DFT results

HSE06 on r2SCAN geometries gives a Ga atom (bonded to 4 O; 3.30 Å from the defect) at an O vacancy holding one H (charge -1; as H on metal; the missing O was bonded to 2 In and 1 Zn; nearest metals Zn at 1.8 Å, In at 2.3 Å, In at 2.3 Å, Ga at 3.2 Å and Ga at 3.7 Å) in underdense amorphous InGaZnO4 of density 4.75 g/cm³ (remark: such values missed their lab check; a learned potential made the glass; metals trap two of the electrons, and in HSE06 such forms are almost never as stable as charge +1) a quadrupole coupling C_Q of ⁷¹Ga of 27.5 MHz.